Relaxed structures from a DFT study of the ligand transfer F* + SiHCl(CH3)2 → Cl* + SiHF(CH3)2, which hands Cl to a top Al atom (originally bonded to 4 F and 2 O) on amorphous AlOF

They can include metastable forms and reference structures, such as a clean host or a free molecule. Learned potentials proposed many of the starting structures, and made any amorphous part.

A slab (Al36C2ClF36H7O36Si), relaxed in r2SCAN+rVV10 with the first 50 atoms held:
119
Lattice="11.8 0 0 0 11.8 0 0 0 27.5" pbc="T T F"
F 10.697 7.894 6
F 9.956 0.698 6.312
F 0.081 10.541 6.388
F 7.578 2.884 6.626
F 10.168 3.12 6.922
Al 11.182 9.065 7.038
F 0.736 4.896 7.112
F 4.406 11.67 7.09
F 0.494 1.266 7.216
F 5.581 4.692 7.21
Al 8.903 1.732 7.39
Al 10.992 11.716 7.613
F 3.149 5.864 7.743
O 7.801 0.434 7.751
O 10.007 10.14 7.834
Al 11.315 3.894 7.93
F 7.989 8.231 7.868
F 2.638 10.022 7.952
Al 6.657 3.512 8.078
O 0.449 8.503 8.326
O 5.63 2.116 8.474
Al 1.987 4.706 8.517
Al 3.735 11.307 8.586
O 10.121 1.186 8.706
Al 4.669 5.369 8.722
Al 6.506 0.613 8.793
F 8.25 3.054 8.789
O 0.904 3.211 8.783
F 10.396 4.955 8.819
Al 1.187 1.349 8.881
O 0.516 11.398 8.9
O 2.969 1.115 9.017
O 3.532 3.892 8.958
O 5.281 7.063 9.12
Al 8.951 9.459 9.069
Al 6.886 7.761 9.151
Al 1.305 9.852 9.228
F 1.041 6.029 9.378
O 5.343 11.234 9.398
Al 4.187 2.355 9.492
O 6.14 4.533 9.494
Al 11.675 7.544 9.806
O 9.956 8.141 9.762
O 7.263 9.385 9.835
O 7.86 6.577 10.014
F 2.766 10.49 10.148
Al 9.255 0.782 10.188
F 3.42 5.972 10.242
F 9.342 10.8 10.253
O 7.462 0.971 10.381
F 0.804 1.425 10.613
O 0.732 8.895 10.705
Al 6.985 5.269 10.9
Al 4.453 7.243 10.9
Al 6 10.328 10.85
O 4.943 2.045 11.076
Al 9.256 7.073 11.064
O 4.999 8.906 11.107
O 10.97 6.39 11.174
Al 6.697 2.13 11.503
F 2.418 3.426 11.52
O 10.035 1.246 11.618
F 0.007 3.5 11.686
O 7.486 3.695 11.688
O 5.578 6.07 11.701
O 4.73 11.159 12.019
F 2.64 1.083 12.191
Al 1.116 2.146 12.157
Al 11.599 5.16 12.231
O 3.202 7.809 12.187
F 7.328 10.353 12.169
Al 3.757 9.616 12.293
O 8.222 5.949 12.38
O 9.043 8.261 12.362
Al 0.548 9.413 12.372
Al 4.532 1.055 12.615
O 2.069 10.257 12.829
O 10.827 10.274 12.767
Al 10.557 0.271 12.911
O 1.388 5.432 12.926
O 6.334 1.342 13.062
Al 2.809 4.164 13.108
F 10.212 4.559 13.12
Al 8.962 9.902 13.099
O 0.429 0.84 13.22
Al 8.302 4.333 13.226
F 0.678 7.916 13.239
F 4.063 2.904 13.367
Al 5.432 5.977 13.446
Al 2.345 6.892 13.44
Al 8.116 7.361 13.646
F 1.596 3.007 13.733
O 3.747 5.55 13.66
O 8.976 11.658 13.72
Al 1.908 11.729 13.826
F 6.525 4.69 13.935
F 4.621 9.375 13.912
F 8.487 2.804 13.985
O 6.294 7.413 13.982
F 3.61 0.457 14.158
Al 7.475 0.685 14.248
O 8.063 9.051 14.418
Al 6.288 9.176 14.513
F 6.429 10.979 14.614
F 2.493 7.489 14.989
Cl 8.901 6.004 15.205
F 1.46 11.317 15.369
F 7.431 1.195 15.827
F 5.825 9.018 16.257
H 4.815 0.19 16.538
H 3.483 10.837 16.78
C 4.386 11.261 17.226
H 7.634 11.325 17.356
Si 5.618 9.981 17.672
H 8.03 9.737 18.065
C 7.313 10.56 18.067
H 4.085 11.794 18.132
H 5.107 8.945 18.591
H 7.323 11.009 19.064

A slab (Al36C2ClF36H7O36Si), relaxed in r2SCAN+rVV10 with the first 50 atoms held:
119
Lattice="11.8 0 0 0 11.8 0 0 0 27.5" pbc="T T F"
F 10.697 7.894 6
F 9.956 0.698 6.312
F 0.081 10.541 6.388
F 7.578 2.884 6.626
F 10.168 3.12 6.922
Al 11.182 9.065 7.038
F 0.736 4.896 7.112
F 4.406 11.67 7.09
F 0.494 1.266 7.216
F 5.581 4.692 7.21
Al 8.903 1.732 7.39
Al 10.992 11.716 7.613
F 3.149 5.864 7.743
O 7.801 0.434 7.751
O 10.007 10.14 7.834
Al 11.315 3.894 7.93
F 7.989 8.231 7.868
F 2.638 10.022 7.952
Al 6.657 3.512 8.078
O 0.449 8.503 8.326
O 5.63 2.116 8.474
Al 1.987 4.706 8.517
Al 3.735 11.307 8.586
O 10.121 1.186 8.706
Al 4.669 5.369 8.722
Al 6.506 0.613 8.793
F 8.25 3.054 8.789
O 0.904 3.211 8.783
F 10.396 4.955 8.819
Al 1.187 1.349 8.881
O 0.516 11.398 8.9
O 2.969 1.115 9.017
O 3.532 3.892 8.958
O 5.281 7.063 9.12
Al 8.951 9.459 9.069
Al 6.886 7.761 9.151
Al 1.305 9.852 9.228
F 1.041 6.029 9.378
O 5.343 11.234 9.398
Al 4.187 2.355 9.492
O 6.14 4.533 9.494
Al 11.675 7.544 9.806
O 9.956 8.141 9.762
O 7.263 9.385 9.835
O 7.86 6.577 10.014
F 2.766 10.49 10.148
Al 9.255 0.782 10.188
F 3.42 5.972 10.242
F 9.342 10.8 10.253
O 7.462 0.971 10.381
F 0.804 1.425 10.613
O 0.732 8.895 10.705
Al 6.985 5.269 10.9
Al 4.453 7.243 10.9
Al 6 10.328 10.85
O 4.943 2.046 11.077
Al 9.257 7.073 11.064
O 4.999 8.906 11.106
O 10.971 6.39 11.174
Al 6.697 2.13 11.503
F 2.419 3.427 11.52
O 10.034 1.247 11.618
F 0.007 3.501 11.686
O 7.486 3.695 11.688
O 5.578 6.069 11.701
O 4.729 11.16 12.019
F 2.64 1.084 12.192
Al 1.116 2.146 12.158
Al 11.6 5.161 12.232
O 3.202 7.809 12.186
F 7.327 10.353 12.169
Al 3.757 9.616 12.293
O 8.222 5.949 12.381
O 9.044 8.261 12.361
Al 0.548 9.413 12.371
Al 4.532 1.055 12.616
O 2.069 10.257 12.828
O 10.828 10.274 12.768
Al 10.556 0.272 12.911
O 1.389 5.433 12.927
O 6.334 1.342 13.062
Al 2.809 4.165 13.109
F 10.213 4.561 13.121
Al 8.962 9.902 13.098
O 0.429 0.841 13.22
Al 8.301 4.333 13.227
F 0.678 7.917 13.239
F 4.063 2.904 13.367
Al 5.432 5.977 13.446
Al 2.345 6.893 13.44
Al 8.116 7.362 13.645
F 1.597 3.008 13.733
O 3.748 5.55 13.661
O 8.977 11.657 13.72
Al 1.908 11.729 13.824
F 6.524 4.69 13.935
F 4.622 9.375 13.911
F 8.489 2.805 13.985
O 6.294 7.414 13.98
F 3.61 0.458 14.158
Al 7.475 0.683 14.248
O 8.063 9.052 14.417
Al 6.288 9.176 14.513
F 6.427 10.978 14.616
F 2.493 7.492 14.989
Cl 8.9 6.004 15.206
F 1.457 11.315 15.366
F 7.431 1.193 15.827
F 5.827 9.009 16.257
H 4.78 0.17 16.545
H 3.46 10.797 16.747
C 4.347 11.228 17.217
H 7.601 11.31 17.364
Si 5.589 9.962 17.674
H 7.994 9.74 18.114
C 7.274 10.559 18.087
H 4.018 11.747 18.121
H 5.081 8.916 18.583
H 7.266 11.032 19.073
